DFT results

Crystal & Symmetry & System & Theory & Result & experimental value \\
\hline
trigonal SnHfS2Se2 & P3m1 & Cl substitutional on Se (Cl_Se) (site 2 of 4), 1 in 16 & r2SCAN+D3(BJ) & cell length a 3.723 Å; average bond length at the dopant site (3 nearest neighbors) 2.753 Å; change in cell volume per atom -0.053 % & - \\
monoclinic LaSbP2 & Cm & Ca substitutional on La (Ca_La), 1 in 9 & r²SCAN & cell length a 11.42 Å; lattice parameter b 3.959 Å; unit-cell parameter c 4.362 Å; average bond length at the dopant site (9 nearest neighbors) 3.192 Å; change in cell volume per atom -0.424 % & - \\
delafossite CuLaO2 & R-3m & Te substitutional on Cu (Te_Cu), 12.5% Te & r²SCAN & cell length a 3.859 Å; unit-cell parameter c 17.12 Å; average bond length at the dopant site (2 nearest neighbors) 2.146 Å; change in cell volume per atom 1.744 % & - \\
trigonal Mg2SiO4 (dimagnesium silicate) & P-3m1 & Au substitutional on Si (Au_Si), 1 in 6 & r²SCAN & cell length a 6.005 Å; unit-cell parameter c 4.864 Å; average bond length at the dopant site (4 nearest neighbors) 2.017 Å; change in cell volume per atom 3.066 % & - \\
hexagonal AuZr2C & P63/mmc & - & r²SCAN & cell length a 3.347 Å; unit-cell parameter c 14.01 Å & - \\
ilmenite-type magnesium titanium trioxide & - & As substitutional on Ti (As_Ti), 1 in 8 & r²SCAN & cell length a 5.059 Å; unit-cell parameter c 13.88 Å; average bond length at the dopant site (6 nearest neighbors) 2.007 Å; change in cell volume per atom 0.303 % & - \\
Sr2Pd4As3Sb & P-4m2 & - & r²SCAN & cell length a 4.476 Å; unit-cell parameter c 10.40 Å & - \\
rhombohedral RhAg2Cl6 & R-3 & - & r2SCAN+D3(BJ) & cell length a 6.521 Å; unit-cell parameter c 16.32 Å & - \\
tetragonal Ga6MoHf & P4/mmm & - & r²SCAN & cell length a 3.801 Å; unit-cell parameter c 8.737 Å & - \\
CaV4O10 & Pm & Cr substituting for V (site 2 of 4), 1 in 8 & r²SCAN & cell length a 4.771 Å; lattice parameter b 3.583 Å; unit-cell parameter c 11.27 Å; mean dopant–nearest-neighbour distance 1.550 Å; change in cell volume per atom 0.201 % & - \\
C40 CrSi2 & P6222 & Sc substituting for Cr, 1 in 9 & r²SCAN & cell length a 4.452 Å; unit-cell parameter c 6.325 Å; average bond length at the dopant site (10 nearest neighbors) 2.589 Å; change in cell volume per atom 4.101 % & - \\
zircon-type ScVO4 & I41/amd & Cu substituting for V, 1 in 8 & HSE06 & cell length a 6.771 Å; unit-cell parameter c 6.117 Å; average bond length at the dopant site (4 nearest neighbors) 1.739 Å; change in cell volume per atom 0.199 % & - \\
rhombohedral MoZrTi2C4 & R3m & Sc substitutional on Zr (Sc_Zr), 1 in 4 & r²SCAN & cell length a 3.120 Å; unit-cell parameter c 30.77 Å; average bond length at the dopant site (6 nearest neighbors) 2.285 Å; change in cell volume per atom -0.500 % & - \\
CaLa2ZrO6 & P21/c & - & HSE06 & cell length a 5.779 Å; lattice parameter b 6.002 Å; unit-cell parameter c 10.16 Å & - \\
monoclinic Ga4HgP4Se & Cm & As substitutional on P (As_P) (site 1 of 4), 1 in 12 & r²SCAN & cell length a 6.783 Å; lattice parameter b 3.917 Å; unit-cell parameter c 16.60 Å; average bond length at the dopant site (4 nearest neighbors) 2.465 Å; change in cell volume per atom 0.816 % & - \\
monoclinic Mn2SCl2 & C2/m & - & r2SCAN+rVV10 & cell length a 6.308 Å; lattice parameter b 3.652 Å; unit-cell parameter c 8.795 Å & - \\
orthorhombic Hg3CdS2Te2 & Amm2 & - & r²SCAN & cell length a 4.435 Å; lattice parameter b 8.863 Å; unit-cell parameter c 12.43 Å; ρ 7.023 g/cm^3; avg. NN distance r_NN 2.654 Å; mean separation ⟨d⟩ between tellurium and its 4 closest neighbors 2.809 Å & - \\
delafossite CuGaO2 & R-3m & Be substituting for Cu, 14.3% Be & r²SCAN & cell length a 3.004 Å; unit-cell parameter c 16.98 Å; average bond length at the dopant site (2 nearest neighbors) 1.515 Å; change in cell volume per atom 0.750 % & - \\
monoclinic AlCu4Pt2 & Cm & - & PBEsol & cell length a 4.691 Å; lattice parameter b 2.701 Å; unit-cell parameter c 14.52 Å; ρ 12.19 g/cm^3; avg. NN distance r_NN 2.530 Å; mean separation ⟨d⟩ between platinum and its 12 closest neighbors 2.726 Å & - \\
tetragonal GaRu3Ti2 & P4/mmm & - & r²SCAN & cell length a 3.059 Å; unit-cell parameter c 9.038 Å; ρ 9.204 g/cm^3; avg. NN distance r_NN 2.627 Å; shortest nearest-neighbor distance 2.617 Å & - \\
triclinic ReMg7P4N12 & P1 & close pair & HSE06 & cell length a 7.320 Å; lattice parameter b 7.393 Å; unit-cell parameter c 9.761 Å; closest separation of the Re atom pair 2.368 Å & - \\
orthorhombic Cd3BeO4 & Pmn21 & - & r²SCAN & cell length a 6.667 Å; lattice parameter b 5.839 Å; unit-cell parameter c 5.415 Å & - \\
tetragonal Ni2MnMgN & P4/mmm & - & r²SCAN & cell length a 3.869 Å; unit-cell parameter c 3.864 Å; ρ 6.048 g/cm^3; avg. NN distance r_NN 2.093 Å; mean separation ⟨d⟩ between manganese and its 2 closest neighbors 1.932 Å & - \\
anti-NiAs-type niobium(III) nitride & - & - & r²SCAN & cell length a 2.970 Å; unit-cell parameter c 5.581 Å & a = 2.968, c = 5.549 Å (δ', anti-NiAs type, 298 K) \\